{"compound": "rubidium silver sulfide (RbAgS3)", "space_group": "#15", "system": "(001) slab, 7.0 Å thick film", "method": "HISS", "theoretical direct gap Eg,dir [eV]": 3.216}